DFT results

- CoAl₂ (P4/mmm, No. 123): DFT-r2SCAN unscreened plasma energy of free electrons 5.90 eV, least unscreened plasma energy over polarisations 4.70 eV, lowest plasmon 17.30 eV, sunlight absorbed by an opaque piece 48 %, daylight through a 10 nm film 52 %, width of hyperbolic range 0.08 eV
- Ba5InAl5 (P-6m2): DFT-r2SCAN log moment slope with log volume 1.55, hydrostatic bulk modulus 28.8 GPa
- ScMgMo (P4/nmm, No. 129): DFT-r2SCAN states at the Fermi level per eV per atom of its element (Sc 3d) 0.68, states at the Fermi level per eV per atom of its element (Mo 4d) 0.63
- CaMgZn₁₇ (R3m, No. 160): DFT-r2SCAN width of hyperbolic range 0.00 eV, mean interband ε2 from 800 to 2500 nm 73